With RPBE on rescaled PBEsol geometries, we obtain for a large monolayer island on the (0001) surface of Ru (space group P63/mmc) (unreconstructed, Wulff shape at 0 K from the close-packed steps (A and B in turn) and the open step along [1-100]) (remark: the same calculation in r2SCAN+rVV10 missed its lab check; not converged with the slab's thickness or the k-mesh) a greatest island width divided by narrowest island width of 1.14, a share of the island's perimeter (taken by the close-packed steps (A and B in turn)) of 96 % and an open [1-100] step share of the island perimeter of 4 %.
Calculations on BCl3 on amorphous InGaZnO4 with 6.9 OH/nm² (adsorbed without dissociation, 0.86/nm²) with r²SCAN+rVV10 (remark: one small patch, and a learned potential made the glass; the surface is metastable, as it has a lower form; a bond of the surface opens) yield a length of the shortest adsorbate-to-surface Cl-Zn bond of 2.42 Å, a length of the shortest adsorbate-to-surface B-O bond of 1.37 Å, a d_min(H···Cl) for O-H···Cl hydrogen bonds donated by the surface of 2.30 Å and a largest change in B–Cl bond distance upon adsorption of 0.270 Å.
Calculations on the reaction O-H* + Hf(NO3)4 → O-Hf(NO3)3* + HNO3 at a full inhibitor layer of acetic acid (bound by AcOH + OH* → C2H3O2* + H2O; 3.4 per nm²) on amorphous SiO2 with 4.1 OH per 100 Å² of surface (1.45 nm² supercell, gas pressure 10 Pa) with transition-state theory on rev-vdW-DF2//r²SCAN+rVV10 (remark: not checked against measurements; one patch of a glass that a learned potential made; the slab has a lower form; with estimated vibrations) yield an E_a(from adsorbed state, 250 °C) in the Arrhenius rate law of 1.69 eV, a log10 k_fwd (k_fwd in s⁻¹, adsorbed reactant) at 250 °C of -3.2, a log10(k_rev/s⁻¹) at 250 °C of 12.1 and a log10 of the reaction probability per surface collision at 250 °C of -11.9.
Calculations on the initial uptake of bis(ethylcyclopentadienyl)ruthenium after the inhibitor 1,2,4-triazole (100 Pa; a layer with a one-molecule gap in each cell wherever it stays) on pristine TiN(100) compared to amorphous Si3N4 bearing NH2 (4.3 nm⁻²) and NH (4.3 nm⁻²) (precursor partial pressure 10 Pa) with transition-state theory on r²SCAN+rVV10 (no better than guessing on published processes) (remark: this method missed its lab check on sticking probabilities; first steps on ideal surfaces, not a film's selectivity; one patch of a glass that a learned potential made; the slab has a lower form; this approach missed its lab check on selectivity; uptake on Si3N4 is rough; uptake on TiN(100) may be too low) yield a log₁₀(r(TiN(100))/r(Si3N4)), T = 150 °C of -36.2, a log₁₀(r(TiN(100))/r(Si3N4)), T = 250 °C of -29.2 and a log₁₀(r(TiN(100))/r(Si3N4)), T = 350 °C of -24.4.
With ωB97M-V//ωB97X-D3(BJ), we obtain for the gas-phase dissociative ionization e⁻ + AlH2(iPr) → AlH(iPr) + H⁺ + 2 e⁻ (remark: not checked against measurements) a thermodynamic threshold (T = 0 K) of 17.08 eV.
With HSE, we obtain for an extra F atom at the dangling bond of a Si atom bound to three O atoms near the interface of SiO2 on the (0001) and (000-1) faces of 4H-SiC (4.6 Å into a-SiO2 from interface 1, SiO2/4H-SiC(0001) (Si face)) (remark: one site in one model; the site was built around H, so may be tight; a lower structure may be missing; not checked against measurements) a binding energy (positive if bound) relative to interstitial F 3.2 Å into the amorphous SiO2 (Fermi level at the VBM of 4H-SiC) of 4.26 eV, a binding energy (positive if bound) relative to interstitial F 3.2 Å into the amorphous SiO2 (Fermi level at mid-gap of 4H-SiC) of 4.43 eV and a binding energy (positive if bound) relative to interstitial F 3.2 Å into the amorphous SiO2 (Fermi level at the CBM of 4H-SiC) of 3.33 eV.
Calculations on a boron–nitrogen divacancy (V_B–V_N) in BN (boron nitride) (space group F-43m) (charge +1, spin 1/2, about Cs symmetry, nucleus: B with 4 N at 1.52 to 1.58 Å, 1.52 Å from the atom with the most spin, mean of 2 alike) with PBEsol on HSE06 geometries yield an isotropic ¹¹B hyperfine coupling constant of -11.5 MHz, an axial part b of the boron-11 hyperfine tensor (where A∥ = a + 2b) of 2.33 MHz, a boron-11 quadrupole coupling constant (QCC) of -0.69 MHz and a Voronoi spin population of the atom of 0.001 electrons.
With DFT-LDA, we obtain for Hf-alloyed SrTiO3 perovskite with 1 Hf on the Ti sublattice per 8 formula units (stress-free, space group R3) (remark: not checked against measurements) a calculated energy gap of 2.2 eV.
With HSE, we obtain for oxygen at an interstitial site (O_i) in AlAs (aluminum arsenide) (q = -2) a d(O–Al) for the 4 closest Al atoms of 1.98 Å, a k_stretch(O–Al) for the 4 nearest Al atoms of 1.6 eV/Å², a d(O–As) for the 6 closest As atoms of 2.98 Å and a k_stretch(O–As) for the 6 nearest As atoms of 2.6 eV/Å².
Calculations on tetrakis(dimethylamido)hafnium adsorbed on a full inhibitor layer of (dimethylamino)trimethylsilane (bound by SiMe3(NMe2) + H* → SiC3H9* + C2H7N; 2.7 per nm²) on amorphous Al2O3 with 7.2 OH per 100 Å² of surface (cell footprint 1.11 nm²) with transition-state theory on HSE06-D3(BJ)//r²SCAN+rVV10 (remark: not checked against measurements; one patch of a glass that a learned potential made; the slab has a lower form; with estimated vibrations) yield a k_B T² d ln k_des/dT for molecular desorption at 250 °C of 0.74 eV, a decadic logarithm of the molecular desorption rate constant in s⁻¹ at 150 °C of 10.2, a decadic logarithm of the molecular desorption rate constant in s⁻¹ at 250 °C of 11.9 and a decadic logarithm of the molecular desorption rate constant in s⁻¹ at 350 °C of 13.1.
Calculations on an In atom (bonded to 5 O at 2.07 to 2.29 Å) in amorphous In-Ga-Zn-O (In:Ga:Zn = 2:2:1) (sample 2, generated by quenching, no defect introduced) with r²SCAN (remark: such values missed their lab check, which had only other elements; a learned potential made the glass) yield a nuclear quadrupole interaction constant C_Q(¹¹⁵In) of -218 MHz and an asymmetry parameter η of the electric field gradient tensor of 0.30.
Calculations on Dy-doped, O-deficient anatase TiO2 (2 Dy_Ti + 1 V_O in 16 f.u.) (energetically preferred among sampled configurations, mechanically free, P1 structure, axes a ≤ b of the anatase parent cell) with GGA-PBEsol (remark: not checked against measurements; the anatase cell is probably only metastable; functionals disagree on whether it's polar; includes local shifts around the defects) yield an average Ti polar off-centering along a of 0.008 Å, a mean polar off-centring of titanium along the b axis of 0.010 Å and an average Ti polar off-centering along c of 0.011 Å.
Calculations on the Ta_Cu-C_i pair in Cu (copper) (space group Fm-3m) (108-atom host supercell) with RPBE on rescaled r²SCAN geometries (remark: not checked against measurements; only an order of magnitude, with no vibrational entropy) yield a log₁₀ K_eq for the pairing reaction X + Y ⇌ XY at 100 °C (dilute limit, concentrations normalized per host atom) of 14.0 and a log₁₀ K_eq for the pairing reaction X + Y ⇌ XY at 400 °C (dilute limit, concentrations normalized per host atom) of 8.1.
With r²SCAN, we obtain for a V_O in an a-SiO2 stack with Ru(0001) electrodes on both sides and 1.1 excess O/nm² (d = 1.8 Å from the electrode's outermost plane, interface 2, 2 Ru + 1 Si coordination, 10.5×10¹³ cm^-2) (remark: one site in one model) a defect-induced gain in Bader electrons of the electrode of 0.54 and a minimum Si–Ru separation across the vacancy of 2.57 Å.
With r²SCAN, we obtain for a free-standing 1.7 nm thick (001) film of TiSi2 (space group Fddd) (with a the shortest axis and c the longest, 8 atomic layers, 300 K, current along [100]) (remark: not checked against measurements) a ballistic conductance divided by width (G_b/W) of 11.5 G₀/nm, an area-normalized ballistic conductance of 0.521 ×10¹⁵ S/m², a ballistic conductance per area normalized to the bulk value of 0.778 and a conductivity relative to bulk at the same constant relaxation time of 0.550.
With DD-r²SCAN, we obtain for interstitial Co in monoclinic HfO2 (space group P21/c) (net spin 1 μB at charge -2 and 0 μB at charge -3) (remark: one charge is never the lowest (negative U); may be a broken-symmetry spin state; the host also self-traps holes; such values missed their lab check) a FWHM at 0 K of the luminescence from hole capture by a centre of charge -3 of 0.45 eV.
Calculations on oxygen vacancy near the a-Al2O3/a-InGa3Zn2O8 interface (0.3 Å into the amorphous InGa3Zn2O8 from interface 1, total charge +2, reaction: H in the O vacancy + H on a nearby anion → the vacancy + H2) with HISS + transition-state theory with a kT/h prefactor (remark: one path at one site in one model; not checked against measurements) yield a log₁₀ of the forward reaction rate (s⁻¹) including zero-point energy at 125 °C of -12.3, a log₁₀ of the forward reaction rate (s⁻¹) including zero-point energy at 400 °C of -1.8, a log10(k_rev/s⁻¹) with zero-point energy correction at 125 °C of 3.8 and a log10(k_rev/s⁻¹) with zero-point energy correction at 400 °C of 7.7.
With rev-vdW-DF2 with HSE06 band edges, we obtain for zinc at an interstitial site (Zn_i) in fluorite cerium dioxide (μ_i = μ_i(pure element) for every species) (remark: a lower state may be missing; not checked against measurements) a ΔH_f (E_F = E_VBM + E_g/2) of 0.87 eV and a thermodynamically stable charge state at E_F = E_VBM + E_g/2 of 2 e.
Calculations on a near-interface N dangling bond back-bonded to two Si for Si3N4 on polar GaN faces (1.8 Å into the amorphous Si3N4 from interface 2, the N face, (000-1), of GaN against Si3N4, total charge 0, reaction: N-H → bare N + H on a nearby anion) with HISS (remark: one path at one site in one model; not checked against measurements) yield a forward reaction barrier of 1.49 eV, a reverse activation energy of 1.39 eV and a reaction energy (negative = exothermic) of 0.10 eV.
With transition-state theory on r²SCAN+rVV10 (no better than guessing on published processes), we obtain for the initial uptake of (ethylcyclopentadienyl)(pyrrolyl)ruthenium with no inhibitor on clean tungsten (110) versus OH-terminated amorphous SiO2 (4.1 OH/nm²) (precursor partial pressure 10 Pa) (remark: this method missed its lab check on sticking probabilities; first steps on ideal surfaces, not a film's selectivity; one patch of a glass that a learned potential made; the limits are for a further step that takes 1 s or no time; the slab has a lower form; this approach missed its lab check on selectivity; uptake on SiO2 is rough; uptake on W(110) may be too high) a lower limit of log10 of the uptake-rate ratio W(110)/SiO2 at 150 °C of 0.0 and an upper limit of the common logarithm of the uptake rate on W(110) divided by that on SiO2, 150 °C of 7.1.
Calculations on Ti (titanium) (space group P63/mmc) with r²SCAN+rVV10 yield a cohesive energy E_c of 4.88 eV atom⁻¹. Experimentally, Ti (α (hcp), P63/mmc) has a cohesive energy of 112.7 kcal/mol (heat of sublimation).
With r²SCAN+rVV10, we obtain for the etch step HCl(g) → Cl (on 1 W) + H (on 1 O) (HCl splitting its H-Cl bond, starting over W and O) on adsorbate-free m-WO3(001) (simulation cell with a 1.08 nm² cross-section parallel to the surface) a chlorine-hydrogen distance in the transition-state geometry, for the bond that breaks of 1.46 Å and a lower bound on the imaginary frequency of the transition state of 224 cm-1.
With a collision-limit estimate on ωB97M(2)//PBE0-D3(BJ), we obtain for the gas-phase reaction SiF4(NMe3) → SiF4 + NMe3 (remark: not checked against measurements; at the collision or kT/h limit) an upper limit of log10 k∞ (k∞ in s⁻¹) at 200 °C of 13.0.
With optB88-vdW//r²SCAN+rVV10, we obtain for an inhibitor layer of acetone (bound by acetone → C3H5O* + ½ H2) on W(110) (clean surface) (cell footprint 1.48 nm²) (remark: r2SCAN+rVV10 missed its lab check on layers' densities and losses) a reaction energy per additional molecule on increasing the coverage from 4.7 to 5.4 nm⁻² of 0.12 eV.